First-principles data

## zinc-blende SiGe (space group #216), silver atom occupying a silicon lattice site, an ordered alloy, charge -2, spin 1/2, about C1 symmetry, nucleus: Si with 4 Ge at 2.40 Å, 6.04 Å from the atom with the most spin
HSE results
remark: the isotropic part lacks core polarization
weakest principal silicon-29 hyperfine coupling: -10.7 MHz
²⁹Si hyperfine parameter A2 (principal values ordered by magnitude): -11.0 MHz
²⁹Si principal hyperfine coupling constant of largest magnitude: -17.6 MHz

## Si, complex of a substitutional gold impurity and iron in an interstitial position, charge 0, spin 3/2, about Cs symmetry, nucleus: Si with 3 Si at 2.33 to 2.34 Å, 1 Au at 2.42 Å and 1 Fe at 2.91 Å, 2.91 Å from the atom with the most spin
HSE results
remark: the isotropic part lacks core polarization
weakest principal silicon-29 hyperfine coupling: -16.3 MHz
²⁹Si hyperfine parameter A2 (principal values ordered by magnitude): -17.8 MHz
²⁹Si principal hyperfine coupling constant of largest magnitude: -20.6 MHz

## β-Si3N4, rhenium atom occupying a silicon lattice site, charge 0, spin 1/2, about Cs symmetry, nucleus: Si with 4 N at 1.72 to 1.73 Å, 5.28 Å from the atom with the most spin, mean of 2 alike
HSE results
remark: the isotropic part lacks core polarization
weakest principal silicon-29 hyperfine coupling: -2.20 MHz
²⁹Si hyperfine parameter A2 (principal values ordered by magnitude): -2.24 MHz
²⁹Si principal hyperfine coupling constant of largest magnitude: -3.09 MHz

## AlN, complex of an oxygen atom occupying a nitrogen lattice site and a silicon atom occupying an aluminum lattice site, charge +1, spin 1/2, about Cs symmetry, nucleus: Si with 3 N at 1.78 Å, part of the defect and with the most spin
HSE results
remark: this charge is never the stable one; the isotropic part lacks core polarization
weakest principal silicon-29 hyperfine coupling: -824 MHz
²⁹Si hyperfine parameter A2 (principal values ordered by magnitude): -825 MHz
²⁹Si principal hyperfine coupling constant of largest magnitude: -1006 MHz

## 4H-SiC, complex of a fluorine atom occupying a carbon lattice site and silicon on the carbon site, 4H polytype, charge 0, spin 1/2, on the quasi-cubic site of C and the quasi-cubic site of C, about C1 symmetry, nucleus: Si with 3 C at 1.86 to 1.88 Å, with the most spin
HSE results
remark: the isotropic part lacks core polarization
weakest principal silicon-29 hyperfine coupling: -361 MHz
²⁹Si hyperfine parameter A2 (principal values ordered by magnitude): -365 MHz
²⁹Si principal hyperfine coupling constant of largest magnitude: -530 MHz